First-principles data

compound, space group, functional, volume [Å³/atom]
KBe2Br2F3, P321, HSE06, 23.1